Computed values

compound  symmetry  case  functional  computed widest gap near the Fermi level [eV]  computed gap between filled and empty levels [eV]
InGa3Al2N6  Cm  Mn substituting for Al (site 1 of 2), 16.7% Mn  DFT (r2SCAN)  0.702  0.492